First-principles data

When MoOCl4(ads) → MoCl4(ads) + O(ads) on Mo(110) at a Cl precoverage of 8.0 nm⁻² (periodic surface cell of 1.12 square nanometres) is calculated with harmonic transition-state theory on optB88-vdW//rev-vdW-DF2 (remark: the same calculation in rev-vdW-DF2 missed its lab check on clean surfaces' barriers; the layer rearranges into a higher form than its reference, and a lower one may exist; an adsorbed state may be short-lived; may be too fast, as any rise to the separated fragments isn't counted), the base-10 logarithm of the forward reaction rate constant in s⁻¹ at 200 °C is 8.7, the base-10 logarithm of the forward reaction rate constant in s⁻¹ at 300 °C is 9.5 and the base-10 logarithm of the forward reaction rate constant in s⁻¹ at 400 °C is 10.1.

When RuCl4* + Zn* -> RuCl3* + ZnCl* on Ru (0001) is calculated with harmonic transition-state theory on r²SCAN+rVV10//rev-vdW-DF2 (remark: the same calculation in rev-vdW-DF2 missed its lab check on barriers; the saddle is only one stage's, and another may be higher; a lower path, on which other bonds change too, may exist; DFT didn't follow the whole path), the base-10 logarithm of the per-site forward rate constant in s⁻¹ at 200 °C and unit coverages is 4.9, the base-10 logarithm of the per-site forward rate constant in s⁻¹ at 300 °C and unit coverages is 6.4, the base-10 logarithm of the per-site forward rate constant in s⁻¹ at 400 °C and unit coverages is 7.5 and the log10 of the reverse rate constant in s⁻¹ at 300 °C, per site at unit coverages is 9.9.